Simulation summary

crystal & case & theory & remark & result \\
\hline
the reaction AlH(CH3)2* → AlH(CH3)* + CH3* on Al/Ni-terminated NiAl(110) precovered with 7.5 Cl per nm² & 0.94 nm² cell & RPBE//rev-vdW-DF2 & - & reverse E$_a$ relative to isolated adsorbed products 0.82 eV; transition-state energy referenced to the vapour-phase reactant -0.08 eV; change in transition-state energy from the clean surface, with both energies relative to the gas 0.45 eV \\
the reaction SiHCl3* → SiHCl2* + Cl* on Si-terminated tetragonal MoSi2(112) precovered with 14.5 F per nm² & 1.24 nm² cell & rev-vdW-DF2 & this method missed its lab check on clean surfaces' barriers; the surface itself rearranges; the layer rearranges into a higher form than its reference, and a lower one may exist; an adsorbed state may be short-lived; the layer has a lower arrangement that the search missed; may include a further rebuilding of the surface & reverse E$_a$ relative to isolated adsorbed products 2.49 eV \\
CoCl$_2$(ad) → CoCl(ad) + Cl(ad) on Al/Co-terminated CoAl(110) precovered with 14.3 × 10¹⁴ Al atoms/cm² & simulation cell of 0.91 nm² in the surface plane & r2SCAN+rVV10//rev-vdW-DF2 & the same calculation in rev-vdW-DF2 missed its lab check on clean surfaces' barriers; the surface itself rearranges; an adsorbed state may be short-lived; the slab's lower magnetic state isn't used; may be off by tenths of an eV, from the treatment of spin & reverse E$_a$ relative to isolated adsorbed products 0.30 eV \\
the reaction HCOOH* → CHOH* + O* on Ru(0001) precovered with 3.1 Me-amd per nm² & 1.59 nm² cell, Me-amd: N,N'-dimethylacetamidinate & RPBE//rev-vdW-DF2 & an adsorbed state may be short-lived & reverse E$_a$ relative to isolated adsorbed products 1.19 eV \\
reaction Ir(MeCp)(cod)* → Ir(cyclo[CCH2CH2CHCHCH2CH2CH])(MeCp)* + H* on Ir(111) precovered with 3.7 N per nm² & 1.61 nm² cell, cod: 1,5-cyclooctadiene & optB88-vdW//rev-vdW-DF2 & the same calculation in rev-vdW-DF2 missed its lab check on clean surfaces' barriers; an adsorbate's ring lies on the surface, and has nearly left its metal & reverse E$_a$ relative to isolated adsorbed products 2.40 eV \\
reaction SiH2I2* → SiHI2* + H* on Si-terminated IrSi(011) (axes b < a < c) precovered with 4.4 PF3 per nm² & simulation cell of 1.57 nm² in the surface plane & rev-vdW-DF2 & this method missed its lab check on clean surfaces' barriers; an adsorbed state may be short-lived; the barrier may be too low, as DFT didn't follow the whole path & reverse E$_a$ relative to isolated adsorbed products 1.39 eV \\
reaction Rh(Me-amd)(CO)* → Rh(Me-amd)* + CO* on Si-terminated MnP-type RhSi(011) (axes b < a < c) precovered with 15.2 Si per nm² & 1.58 nm² cell, Me-amd: N,N'-dimethylacetamidinate & rev-vdW-DF2 & this method missed its lab check on clean surfaces' barriers; the surface itself rearranges; the barrier may be far too high, as the path may not begin at the reactant's lowest pose & reverse E$_a$ relative to isolated adsorbed products 0.29 eV \\
reaction SiH$_3$CH$_3$* → CH$_3$* + SiH$_3$* on Si-terminated tetragonal WSi$_2$(112) precovered with 18.5 W per nm² & simulation cell of 1.24 nm² in the surface plane & RPBE//rev-vdW-DF2 & an adsorbed state may be short-lived; the layer is metastable; only an estimate, as no saddle converged; further bonds break past the saddle & reverse E$_a$ relative to isolated adsorbed products 0.87 eV \\
the reaction MoBr4* + Si* → MoBr3* + SiBr* on Si-terminated Mo3Si(110) precovered with 17.7 Si per nm² & 1.35 nm² cell & r2SCAN+rVV10//rev-vdW-DF2 & the same calculation in rev-vdW-DF2 missed its lab check on clean surfaces' barriers; the surface itself rearranges; an adsorbed state may be short-lived; the barrier may be too high, as the path starts above the reactants' lowest state; the search may have missed a lower arrangement of the layer; a lower path, on which other bonds change too, may exist; the barrier may be too low, as DFT didn't follow the whole path; DFT didn't follow the whole path & reverse E$_a$ relative to isolated adsorbed products 2.69 eV \\
elementary step AlH(CH$_3$)$_2$* → Al(CH$_3$)$_2$* + H* on RhAl(110) (Al/Rh termination, Cl precoverage 5.9 nm⁻²) & simulation cell of 1.01 nm² in the surface plane & rev-vdW-DF2 & this method missed its lab check on clean surfaces' barriers; the layer rearranges into a higher form than its reference, and a lower one may exist & reverse E$_a$ relative to isolated adsorbed products 0.14 eV; transition-state energy referenced to the vapour-phase reactant -2.16 eV \\
reaction SiH$_3$Cl* → SiH$_3$* + Cl* on Si-terminated CoSi$_2$(111) precovered with 3.6 CO per nm² & simulation cell of 1.12 nm² in the surface plane & RPBE//rev-vdW-DF2 & - & reverse E$_a$ relative to isolated adsorbed products 1.29 eV; transition-state energy referenced to the vapour-phase reactant 1.29 eV; change in transition-state energy from the clean surface, with both energies relative to the gas 0.15 eV \\
SiCl$_3$–H bond-breaking step SiHCl$_3$* → SiCl$_3$* + H* on Ni-terminated δ-Ni$_2$Si(100) (b < a < c) with 13.4 Si nm⁻² preadsorbed & simulation cell of 1.05 nm² in the surface plane & RPBE//rev-vdW-DF2 & the surface itself rearranges & reverse E$_a$ relative to isolated adsorbed products 1.84 eV; transition-state energy referenced to the vapour-phase reactant 0.85 eV \\
the reaction CuI* → Cu* + I* on Al-terminated θ-CuAl2(001) precovered with 15.7 Al per nm² & 1.46 nm² cell & RPBE//rev-vdW-DF2 & the surface itself rearranges; an adsorbed state may be short-lived & reverse E$_a$ relative to isolated adsorbed products 0.17 eV \\
decomposition of surface-bound CH$_3$OH to surface-bound CH$_2$OH and H on Rh(111) with 11.9 coadsorbed F atoms per nm² & simulation cell of 1.01 nm² in the surface plane & rev-vdW-DF2 & this method missed its lab check on clean surfaces' barriers; includes a transfer of charge that depends on the cell, and is probably overstated; the barrier may be too high, as the path starts above the reactants' lowest state; only an estimate, as no saddle converged & reverse E$_a$ relative to isolated adsorbed products 1.16 eV \\
Langmuir–Hinshelwood step NH$_3$* + F* → NH$_2$* + HF* on the (321) surface of Mo precovered with 10.8 F per nm² & simulation cell of 1.11 nm² in the surface plane & optB88-vdW//rev-vdW-DF2 & the same calculation in rev-vdW-DF2 missed its lab check on clean surfaces' barriers & reverse E$_a$ relative to isolated adsorbed products 0.40 eV \\
the reaction Si2H6* → 2 SiH3* on Ru/Si-terminated CsCl-type RuSi(110) precovered with 3.1 PF3 per nm² & 0.97 nm² cell & optB88-vdW//rev-vdW-DF2 & the same calculation in rev-vdW-DF2 missed its lab check on clean surfaces' barriers; the barrier may be too low, as DFT didn't follow the whole path & reverse E$_a$ relative to isolated adsorbed products 1.28 eV; transition-state energy referenced to the vapour-phase reactant -1.03 eV; change in transition-state energy from the clean surface, with both energies relative to the gas 0.67 eV \\